First-principles data

formula & symmetry & method & net magnetic moment μ [μ_B/atom] \\
\hline
BaSrUCoO6 & F-43m & HSE & 0.30 \\